Calculated properties

Crystal, Symmetry, Case, Theory, Computed band gap [eV]
GeSi5N8, Pm, -, revPBE, 4.1
titanium vanadium oxide TiVO4, P21/c, +1% biaxial strain in the (001) plane, LDA, 0.0
Ge3Si3N8, C2, on the lattice of Hf3Si3N8, HSE06@PBE, 3.0
Ni6Ge2P, P-62m, at 4 GPa, PBEsol, 0.0